First-principles data

Calculations on Hf₂Nb(SH)S₅ [Cm] with r²SCAN+D4 yield an average volume per atom of 20.3 Å3/atom.

Calculations on V₃ReOs [R3m] with r²SCAN yield an average volume per atom of 13.5 Å3/atom.